{"formula": "strontium germanate(100) slab", "sg": "No. 221", "case": "SrO termination above GeO2, from the bulk band edges", "xc": "DFT (r2SCAN)", "electron affinity [eV]": 2.6}
{"formula": "SrSnSiS4(001) slab", "sg": "No. 11", "case": "Sn termination above S, from the bulk band edges", "xc": "DFT (r2SCAN)", "electron affinity [eV]": 3.0}
{"formula": "Y2CoMnO6", "sg": "P21/c", "case": "(10-1) surface, ending in O over O and O, from the bulk band edges", "xc": "hybrid DFT (HSE06)", "electron affinity [eV]": 3.5}
{"formula": "C40 molybdenum disilicide(10-10) slab", "case": "2 Si termination above Si, from the bulk band edges", "xc": "hybrid DFT (HSE06)", "electron affinity [eV]": 3.9}
{"formula": "Sc3WO7(110) slab", "sg": "No. 20", "case": "a half-occupied layer of O termination above 2 O, 2 Sc, 2 Sc, 2 O, 2 O and 2 O, from the bulk band edges", "xc": "r2SCAN+U", "electron affinity [eV]": 3.5}
{"formula": "Zn3P2S8", "sg": "P-4n2", "case": "(100) surface, ending in half a plane of P2S4 over 2 S, from the bulk band edges", "xc": "hybrid DFT (HSE06)", "electron affinity [eV]": 3.5}
{"formula": "monoclinic nickel diphosphide(100) slab", "case": "P termination above Ni, from the bulk band edges", "xc": "DFT (r2SCAN)", "electron affinity [eV]": 4.8}
{"formula": "SrAg2GeF8", "sg": "P2/m", "case": "(101) surface, ending in F over F, from the bulk band edges", "xc": "DFT (r2SCAN)", "electron affinity [eV]": 4.2}